First-principles data

AuGeSeS₂ (C2/m, No. 12) by HSE06+D3(BJ) → calculated energy gap 0.0 eV
InAl₃N₄ (P3m1, No. 156), on the lattice of GaAl3N4 by GW (G0W0 from LDA) → calculated energy gap 3.0 eV
LiRuF₆ (P312, No. 149), +2% biaxial strain in the (11-20) plane by GW (G0W0 from HSE06) → calculated energy gap 6.0 eV
CaInAlCl₂F₄ (C2, No. 5) by HSE06 hybrid DFT → calculated energy gap 4.7 eV
AuAg (C2/m, No. 12) by HSE06 hybrid DFT → calculated energy gap 0.0 eV
Na₂YBiO₄ (P2/m, No. 10), at 7.5 GPa by HSE12 → calculated energy gap 3.6 eV
Ga5As3Sb2 (I-4m2), on the lattice of In5As3Sb2 by LAK → calculated energy gap 0.0 eV [expt.: GaAs0.6Sb0.4 (alloy, F-43m): band gap = 0.95 eV (298 K, E0 transition; flash-evaporated films and bulk samples, optical measurement)]
BaCaBiTaO₆ (R3, No. 146) by SOGGA11-X → calculated energy gap 6.0 eV
K₂CdO₂ (I4/mmm, No. 139) by HSE06 hybrid DFT → calculated energy gap 3.0 eV
In4Al2AsSb5 (P3m1), -2% biaxial strain in the (0001) plane by HISS → calculated energy gap 0.6 eV
PbLaAuSeTe2 (Cmcm), on the lattice of PbLaAgSeTe2 by CAM-B3LYP → calculated energy gap 3.8 eV
MgBeAsH (P3m1, No. 156) by rSCAN → calculated energy gap 0.0 eV
rock-salt ZrC (Fm-3m) by SG4 → calculated energy gap 0.0 eV
Au₃Zn₂Al (Cmmm, No. 65), at 10 GPa by HSE06 hybrid DFT → calculated energy gap 0.0 eV
Ca₂Co₃Au (R-3m, No. 166), +2% biaxial strain in the (10-10) plane by HISS → calculated energy gap 0.0 eV
Nb₂IrCo₃ (R-3m, No. 166) by HISS → calculated energy gap 0.0 eV